amorphous InGaZnO4 with 6.9 OH per nm², Sn atom (in C2H7OSn; bonded to O and 2 C, and to O of the surface) of the adsorbed product of the step O-SnMe3* + H2O → O-SnMe2(OH)* + CH4 (earlier: SnMe4 binds at O-H and loses Me as CH4), coverage 0.86 per nm² by r2SCAN ΔSCF on r2SCAN+rVV10 geometries (remark: not checked against measurements; one small patch, and a learned potential made the glass; the surface is metastable, as it has a lower form; the product may have lower forms) => core-level Sn 3d5/2 binding-energy shift (relative to Sn bonded to 4 C in gaseous SnMe4) 0.55 eV, initial-state part of the Sn 3d5/2 shift (relative to Sn bonded to 4 C in gaseous SnMe4) 1.34 eV, final-state (screening) part of the Sn 3d5/2 shift (relative to Sn bonded to 4 C in gaseous SnMe4) -0.79 eV
substitutional Ni on the Al sublattice at the Σ7 (321)/[-111] STGB in CsCl-type RuAl, replacing the least crowded aluminum atom, one solute atom for every 1.00 nm² by r2SCAN (remark: not checked against measurements) => segregation energy relative to a substitutional site in bulk RuAl (negative = favorable segregation) 0.09 eV
Pt diffusion along the coincidence interface between Cu (111) and the (0001) face of β-Si3N4, 9:1 coincidence cell, rotation angle 0°, Si3N4 strained by -0.3% and -0.3% by PBEsol (remark: the same calculation in r2SCAN missed its lab check; an idealized interface) => solute segregation energy from the preferred site in bulk copper (negative for binding) -0.15 eV
rhombohedral BaTiO3 [R3m], Ir on Ba's site by HSE06 => r_min(Ir–O), charge state q = +2 1.92 angstrom, Ir off-site displacement, q = +2 1.14 angstrom, r_min(Ir–O), charge state q = +1 1.93 angstrom, Ir off-site displacement, q = +1 1.00 angstrom, r_min(Ir–O), charge state q = 0 1.95 angstrom, Ir off-site displacement, q = 0 1.54 angstrom
intermediate in H3O⁺-mediated acid hydrolysis of the In-P bond of In(OH)2(H2O)-PH2, an InP cluster model, in aqueous solution, 3 further explicit waters, etchant at 1 mol/L, hydrolysis; at this point: with the bond whole and no new group other than water on the metal by ωB97M-V/SMD//B3LYP-D4 => Wiberg index of the scissile In–P bond to the leaving group 0.48
amorphous In-Ga-Zn oxide (In:Ga:Zn = 2:1:3), Zn atom (with a share of the trapped electrons; neighbours O at 1.97, 2.00 and 2.01 Å; nearest metal In at 2.65 Å; 2.88 Å from the defect) at an O vacancy holding one H (charge -1; as H on metal; the missing O was bonded to 1 Ga and 3 Zn; nearest metals Ga at 1.8 Å, Zn at 1.9 Å, Zn at 2.5 Å, Zn at 2.9 Å and Zn at 3.3 Å) by r2SCAN ΔSCF (remark: not checked against measurements; a learned potential made the glass; it may ionize in a larger cell; metals trap two of the electrons, and in HSE06 such forms are almost never as stable as charge +1; without the cell's charged background, about 0.2 eV higher per unit of positive charge) => zinc 2p core-level binding energy minus its mean value in the film without defects -0.40 eV
a-InGaO (In:Ga = 2:1), O atom (bonded to 2 In and 2 Ga; 2.58 Å from the defect) at an O vacancy (charge +2; the missing O was bonded to 2 In and 1 Ga; nearest metals Ga at 2.6 Å, In at 2.6 Å, In at 2.8 Å, In at 3.2 Å and In at 3.4 Å) by r2SCAN (remark: such values missed their lab check; a learned potential made the glass; includes a lasting rearrangement of the glass; the sign means little, as η is near 1) => ¹⁷O quadrupole coupling constant (C_Q) -1.99 MHz, quadrupole asymmetry parameter η 0.98
AlH(CH3)2* ⟶ AlH(CH3)* + CH3* on Al/Sc-terminated Al3Sc(111) with an Cl areal density of 8.6 atoms per nm², periodic surface cell of 1.16 square nanometres by harmonic transition-state theory on r2SCAN+rVV10//rev-vdW-DF2 (remark: the same calculation in rev-vdW-DF2 missed its lab check on clean surfaces' barriers; an adsorbed state may be short-lived) => log10(k_rev/s⁻¹) at 300 °C, per site at unit coverages 2.3
SiO2/Si0.5Ge0.5(001) stack with the Si0.5Ge0.5 coherently strained to silicon, Si atom (bonded to 2 Si at 2.33 to 2.34 Å and 1 Ge at 2.38 Å; 0.0 Å from the defect's centre; 0.7 Å into the Si0.5Ge0.5 from the interface) at a Si dangling bond (backed by two Si and one Ge, a model of the Pb1 centre) (charge -1; 0.7 Å into the Si0.5Ge0.5 from the interface) in a stack by r2SCAN ΔSCF on HSE06 geometries (remark: atoms' shifts narrowly missed their lab check; one small model of the interface; the alloy is an ordered stand-in; the frozen core made Si's shifts 12% too large in test molecules) => ΔBE (Si 2p, same atom, with defect minus without) -1.53 eV
(101) surface of α-cristobalite SiO2 with 4.9 Q³ silanols per nm², reaction O-SiH2I* + N2O → O-SiHI(OH)* + N2 (oxidant's insertion; following O-H* + SiH2I2 → O-SiH2I* + HI; the grafted Si is bonded to one O of the surface), computational cell spanning 1.63 nm^2 by transition-state theory on RPBE//r2SCAN+rVV10 (remark: not checked against measurements) => decadic logarithm of the rate of passage over the barrier (s⁻¹ per empty site) starting from gas at 1 Torr and 100 °C -22.4, decadic logarithm of the rate of passage over the barrier (s⁻¹ per empty site) starting from gas at 1 Torr and 200 °C -17.0, decadic logarithm of the rate of passage over the barrier (s⁻¹ per empty site) starting from gas at 1 Torr and 300 °C -13.4, decadic logarithm of the rate of passage over the barrier (s⁻¹ per empty site) starting from gas at 1 Torr and 400 °C -10.9
Al(C2H5)3* → Al(C2H5)2* + C2H5* step on a mixed Al/Ni-terminated NiAl(110) slab carrying 1.2 co-adsorbed acac per nm², 1.64 nm² cell, acac: acetylacetonate by r2SCAN+rVV10//rev-vdW-DF2 (remark: the same calculation in rev-vdW-DF2 missed its lab check on clean surfaces' barriers) => ETS − EIS, with the adsorbed reactant as initial state 0.25 eV, transition-state energy referenced to the vapor-phase reactant -1.13 eV
amorphous InGaZnO_x (In/Ga/Zn molar ratio 1/3/2), Zn atom (bonded to 4 O; to 5 O without the defect; 2.38 Å from the defect) at an O vacancy (charge +2; the missing O was bonded to 1 In, 2 Ga and 1 Zn; nearest metals In at 2.0 Å, Ga at 2.3 Å, Zn at 2.4 Å, Ga at 2.4 Å and In at 2.7 Å) by HSE06 on r2SCAN geometries (remark: such values missed their lab check; a learned potential made the glass; includes a lasting rearrangement of the glass) => ⁶⁷Zn quadrupolar coupling constant C_Q 28.4 MHz
splitting of Ir(CH2CCH2)* into Ir* and CH2CCH2* on Si-terminated IrSi(011), indexed with b < a < c, precovered by 16.5 Si per square nanometre, periodic surface cell of 1.57 square nanometres by harmonic transition-state theory on r2SCAN+rVV10//rev-vdW-DF2 (remark: the same calculation in rev-vdW-DF2 missed its lab check on clean surfaces' barriers; the surface itself rearranges; the barrier may be too low, as DFT didn't follow the whole path) => log10(kf/s⁻¹) at 200 °C 4.3, log10(kf/s⁻¹) at 300 °C 6.0, log10(kf/s⁻¹) at 400 °C 7.3, log10(k_rev/s⁻¹) at 300 °C, per site at unit coverages -5.7
single F adatom on clean InP(110) by PBEsol (remark: the same calculation in r2SCAN+rVV10 missed its lab check on barriers) => surface migration energy by the hopping mechanism, easiest direction 0.245 eV, ΔE_hop, second easiest direction 0.672 eV
bare In0.5Ga0.5As(110) surface, surface In atom (bonded to 3 As, and to Cl of the adsorbate; 0.3 Å below the adsorbate-free surface's top heavy atom) beside reacted HCl (split into Cl (on In) and H (on As)), adsorbed at a surface density of 0.69 × 10¹⁴ per cm² by HSE06 ΔSCF on r2SCAN+rVV10 geometries (remark: its lab check passed, but had no case like this; the alloy is an ordered stand-in; its calibration, in a metal, may not carry over; other products may be lower) => In 3d5/2 binding energy (referenced to the vacuum level of the adsorbate-free surface, calibrated to one measured line) 448.79 eV
amorphous InGaZnO_x (In/Ga/Zn molar ratio 1/3/6), Zn atom (bonded to 4 O; 3.74 Å from the defect) at interstitial H (charge +1; as a hydroxyl; nearest metals Ga at 2.4 Å, Ga at 2.5 Å, Zn at 2.8 Å, In at 3.4 Å and Zn at 3.5 Å) by r2SCAN (remark: not checked against measurements; a learned potential made the glass; without the cell's charged background, about 0.2 eV higher per unit of positive charge; with the core hole its sign may differ) => Zn 1s XPS binding energy shift (initial-state approximation) referenced to the mean of all Zn sites in the defect-free film 0.07 eV, Zn 1s binding energy shift without final-state effects, relative to the same atom in the absence of the defect 0.12 eV
bare AlN(10-10) surface, Al atom (in C4H10Al; bonded to 2 C, and to 2 N of the surface) of reacted AlEt3 (split into C4H10Al (on Al and N) and C2H5 (on Al)), adsorbed at a surface density of 1.08 × 10¹⁴ per cm² by HSE06 ΔSCF on r2SCAN+rVV10 geometries (remark: its lab check passed, but had no case like this; other products may be lower) => binding energy offset of the aluminum 2p3/2 photoemission peak from the substrate's own peak 0.98 eV
second intermediate in the aqueous cleavage of the Si-O bond of Si(OH)3-OB(OH)2 (a cluster model of borosilicate glass) by H3PO4 with H3O⁺, 3 further explicit waters, etchant at 1 mol/L, its parts already together, associative path; at this point: adduct by B3LYP-D4/C-PCM => length of the Si–O bond to the leaving group 1.979 angstrom
amorphous InGaZnO_x (In/Ga/Zn molar ratio 2/1/2), O atom (of a hydroxyl; neighbours Ga at 1.96 Å (which has 5 O), In at 2.26 Å (6 O), In at 2.26 Å (6 O); H at 1.004 Å; 1.0 Å from the defect) at interstitial H (charge +1; as a hydroxyl; nearest metals Ga at 2.5 Å, Ga at 2.5 Å, Zn at 2.6 Å, In at 2.7 Å and In at 2.7 Å), 1 eV broadening, energies calibrated against the measured ZnO peak by LAK with a full core hole on r2SCAN geometries (remark: not checked against measurements; a learned potential made the glass; includes a lasting rearrangement of the glass) => O K-edge absorption cross section at the 1st of 2 peaks 0.84 Mb, oxygen K-edge photoabsorption cross section at peak 2 of 2 1.54 Mb
hexagonal niobium disilicide (NbSi2) [P6222], freestanding 1.62-nm-thick (10-10)-oriented thin film, atomic layers: 23, termination: Si on both faces, as-cut spacing to next Si layer: 0.66 Å, temperature: 300 K, transport direction: [1-210] by PBEsol + non-self-consistent spin-orbit coupling on rescaled r2SCAN geometries (remark: not checked against measurements) => ballistic electrical conductance per unit width with a rigid -0.2 eV shift of the Fermi level 5.18 G₀/nm, ballistic electrical conductance per unit width with a rigid -0.1 eV shift of the Fermi level 4.57 G₀/nm, ballistic electrical conductance per unit width with a rigid +0.1 eV shift of the Fermi level 3.78 G₀/nm, ballistic electrical conductance per unit width with a rigid +0.2 eV shift of the Fermi level 4.51 G₀/nm
germanium (Ge), substitutional Cu (Cu_Ge), at the measured lattice, charge -1, spin 1, about C3v symmetry, nucleus: Ge with 4 Ge at 2.45 to 2.46 Å, 8.0 Å from the atom with the most spin, mean of 6 alike by r2SCAN on HSE06 geometries (remark: the ground state is unsure; probably depends on the cell's size; sensitive to the k-mesh; the isotropic part lacks core polarization) => isotropic component of the germanium-73 hyperfine tensor -1.02 MHz, anisotropic ⁷³Ge hyperfine coupling constant b (A∥ = a + 2b) -0.55 MHz
cubic carbon (C) [Fd-3m], interstitial N (N_i), total magnetization (μB): 0 for q = +1, 1 for q = 0 by DD-r2SCAN (remark: such values missed their lab check) => spectral width of the emission at T = 0 K (e⁻ capture, initial q = +1) 0.27 eV, emission bandwidth at 0 K for hole capture by a center of charge 0 0.22 eV
orthorhombic silicon carbodiimide nitride (Si2CN4) [Aea2], interstitial Ni (Ni_i) by r2SCAN => r_min(Ni–N), charge state q = +2 2.08 angstrom, r_min(Ni–N), charge state q = +1 2.06 angstrom, r_min(Ni–N), charge state q = 0 1.90 angstrom, r_min(Ni–C), charge state q = -1 1.82 angstrom, r_min(Ni–C), charge state q = -2 1.87 angstrom, r_min(Ni–C), charge state q = -3 1.81 angstrom
monoclinic ZrO2 [P21/c], Tc on Zr's site, net spin 2 μB at charge +1 and 3 μB at charge 0 by r2SCAN (remark: such energies were too low in their lab check) => photon energy of vertical emission on electron capture at charge +1, if radiative 1.28 eV, vertical electron photoionization energy of the defect in charge state 0 3.84 eV
otherwise clean AlSb(110), reaction CH3* + H* → CH4(g) (recombinative desorption) at two top atoms that face each other across a trough (Al-CH3 and Sb-H), 1.61 nm² cell by rev-vdW-DF2//r2SCAN+rVV10 (remark: not checked against measurements) => ΔE_rxn (separated products) -0.55 eV, ΔEr to the adsorbed product state, prior to desorption -0.70 eV, ΔE_des of the gaseous product 0.15 eV
surface-fluorinated α-Al2O3(0001), 10.2 F nm⁻², reaction Al* + 3 F* + CF3COOH(g) → Al vacancy + AlF2(CF3COO)(g) + HF(g) at a top Al atom (originally bonded to 3 F and 3 O), after surface restructuring, in a cell of 1.37 nm² by RPBE//r2SCAN+rVV10 (remark: r2SCAN+rVV10 missed its lab check on which materials etch; the surface has many rebuilt forms, and lower ones may exist) => overall reaction energy, normalized per atom removed 2.70 eV
transition state of the gas-phase ligand exchange PtH(MeCp)(CH3)2 + AlH3 → PtH2(MeCp)(CH3) + AlH2(CH3), step 1 of the 2-step singlet mechanism by ωB97X-D3(BJ) => imaginary frequency ν‡ (absolute value) 342 cm⁻¹, additional inter-reactant Pt–Al bond distance 2.75 angstrom, Mayer bond order (MBO) of the additional Pt–Al bond linking the reactants 0.25, Σq_Hirshfeld (atoms of reactant 1) 0.25 e
cubic gallium arsenide (GaAs) [F-43m], Cu_i at the Ga core of the vacancy-type Frank partial, (111) stacking fault bounded by a 1/3⟨111⟩ partial running along ⟨110⟩, minimum-energy core found, linear defect density 1 per 16.0 Å by dielectric-dependent r2SCAN hybrid on r2SCAN geometries (remark: the same calculation in r2SCAN missed its lab check in Si; includes the potential of a charged line, which depends on the cell) => Eb to the dislocation (q = +1, Eb > 0 attractive) 0.69 eV
cubic nickel (Ni) [Fm-3m], bound vacancy–sulfur pair, FM state, S 12-fold coordinated to Ni, vacancy formation energy included, S chemical potential from S2(g) by r2SCAN on rescaled RPBE geometries (remark: not checked against measurements; this functional tends to overestimate metals' moments) => energy of solution ΔE_sol (ZPE not included) 0.00 eV, energy of solution E_sol corrected for zero-point vibrations using RPBE frequencies 0.00 eV
magnesium oxide (MgO), Ga incorporated on the Mg sublattice neighboring F incorporated on the O sublattice (Ga_Mg–F_O), charge +1, spin 1/2, about C4v symmetry, nucleus: Mg with 6 O at 2.07 to 2.11 Å, 4.24 Å from the atom with the most spin, mean of 4 alike by r2SCAN on HSE06 geometries (remark: this charge is never the stable one; the isotropic part lacks core polarization) => A_iso(²⁵Mg) -4.83 MHz, b(²⁵Mg) = (A∥ − a)/2 -0.34 MHz
gas-phase protolysis Mo((CH3)3CN)2(N(CH3)2)2 + N2H4 → Mo((CH3)3CN)2(N(CH3)2)(NH2NH) + HN(CH3)2 by transition-state theory with Eckart tunneling on PW6B95-D3(BJ)//ωB97X-D3(BJ) (remark: the same calculation in ωB97M-V missed its lab check on rates) => decadic logarithm of the reaction rate constant in cm³ per molecule per second at 100 °C in the high-pressure limit -22.4, decadic logarithm of the reaction rate constant in cm³ per molecule per second at 200 °C in the high-pressure limit -21.1, decadic logarithm of the reaction rate constant in cm³ per molecule per second at 300 °C in the high-pressure limit -20.1, decadic logarithm of the reaction rate constant in cm³ per molecule per second at 400 °C in the high-pressure limit -19.4
β-Si3N4(0001) with NH2 and NH coverages of 6.0 and 6.0 nm⁻², band of the less bonded N-H stretch of hydrogen-bonded NH2 bonded to Hf and Si (one mode per cell) at the reacting site before the step N-HfCl2(NH2)* + NH3 → N-HfCl(NH2)2* + HCl (earlier: HfCl4 binds at N-H and loses Cl as HCl, then NH3 replaces the grafted group's Cl with NH2, releasing HCl), slab model with a cell area of 1.5 nm² by r2SCAN+rVV10 (remark: not checked against measurements) => IR intensity per cell from the dynamic dipole normal to the surface 11 km/mol